DFT results

With optB88-vdW, we obtain for a sheet of TaPtAs2Br2 (space group Pm) (1 layer) a D(E) averaged from about 0.2 eV below to about 0.2 eV above E_F of 0.502 states/eV per atom.
With PET-MAD-S 1.6 (machine-learned potential), we obtain for V_C⁰ (site 1 of 3) in a sheet of Pb₃Si₂C₃ (vs. pure elements, 32 atoms/cell) a formation energy of -2.39 eV.
Calculations on AlAg₂F₅ (space group No. 123) with DFT (PBEsol) yield a conduction-band effective mass of 0.48 mₑ.
With DFT (PBEsol), we obtain for V_Sn⁰ (6-fold site) in spinel tin(IV) nitride (space group No. 227) (28-site supercell, μ_Sn at the Sn-rich limit) a formation energy of 7.87 eV.
With HSE06@PBE, we obtain for SeS₅ (space group No. 5) a computed energy band gap of 2.39 eV.
Calculations on Se_P in zinc-blende aluminium phosphide (1 out of 27) with PBE+D3(BJ) (remark: doubtful: it includes the strain energy of another functional's geometry) yield a substitution energy E_sub of 0.37 eV.
Calculations on the (001) surface of pyrite-type platinum diantimonide (9.8 Å thick film) with MACE-MPA-0 (machine-learned potential) yield an E_surf of 0.62 J/m2.
Calculations on the (101) surface of L10 CuNi (space group No. 123) (12.0 Å thick film) with DFT-LDA yield an avg. NN distance r_NN of 2.420 Å, a slab thickness between the outermost nuclei of 10.05 Å and a shortest interatomic contact of 2.378 Å.
With PBE+D3(BJ), we obtain for V_Al⁰ (3-fold site) in Al₂CS (space group No. 160) (simulation box of 28 atoms) a total spin magnetic moment of the cell of 3 Bohr magnetons and a largest atomic spin magnetic moment of 0.223 Bohr magnetons.
With PET-OMat-S (machine-learned potential), we obtain for ZrTiInC (space group P-6m2) a bulk elastic modulus of 112 GPa. When ZrTiInC (P63/mmc) is measured, the bulk modulus is 131 GPa (anvil cell compression).
With DFT (PBE), we obtain for Cd_Ga in Al₃GaO₆ (space group No. 148) (1 out of 4) a unit cell dimension a of 4.981 Å, a unit cell dimension c of 13.78 Å, an average nearest-neighbor distance at the 6-coordinate dopant site of 2.197 Å and a change in cell volume per atom of 2.781 %.
With PBE0@PBE, we obtain for the (001) surface of YNbO4 (space group P2/c) (10.5 Å film) a computed energy band gap of 6.28 eV. Experimentally, bulk YNbO4 (C2/c) has a band gap of 4.1 eV.